optB88-vdW predicts that tungsten at the molybdenum position in TiMoAl4 [I-4m2, no. 119] (1/4 substitution) (remark: doubtful: it includes the strain energy of another functional's geometry) has a substitution energy of 0.51 eV.
DFT (LDA) predicts that iodine at the selenium position (site 5 of 5) in Mg2Cd4Se5Te [P1, no. 1] (1/20 substitution) (remark: doubtful: it includes the strain energy of another functional's geometry) has a substitution energy of 0.74 eV.
MS0 predicts that vanadium at the tungsten position in TaWMo3 [I4mm, no. 107] (1/5 substitution) (remark: doubtful: it includes the strain energy of another functional's geometry) has a substitution energy of -0.35 eV.
DFT-HSE06 gives Pd substituting for Si in Mg2SiO4 [P-3m1] (1 in 6) a substitution energy of 9.84 eV.